First-principles data

Q: What does r2SCAN+rVV10 give for a free-standing (100) film of 6 cation layers cut from polar orthorhombic (Pca21) Hf0.5Zr0.5O2 (polar axis c, Hf and Zr in alternate planes, with 2 H2O taken up on each face per 26 Å² cell) (remark: not checked against measurements)?
A: The percentage change from bulk in the separation of cation layers 1 and 2 (labelled from the positively polarised face) is 0.9 %, the percentage change from bulk in the separation of cation layers 2 and 3 (labelled from the positively polarised face) is 0.2 %, the percentage change from bulk in the separation of cation layers 3 and 4 (labelled from the positively polarised face) is 0.1 %, the percentage change from bulk in the separation of cation layers 4 and 5 (labelled from the positively polarised face) is 0.0 % and the percentage change from bulk in the separation of cation layers 5 and 6 (labelled from the positively polarised face) is 0.3 %.

Task: estimate the r2SCAN+rVV10 on rescaled r2SCAN geometries result for S_i in iridium (Fm-3m) (1 bar S2 atmosphere, in the absence of compound formation) (remark: not checked against measurements; the small cell strains the interstitial, raising its energy).
Answer: log₁₀ solubility of S (S/host atomic ratio) at 100 °C -65.1, log₁₀ solubility of S (S/host atomic ratio) at 400 °C -38.5 and log₁₀ solubility of S (S/host atomic ratio) at 800 °C -26.2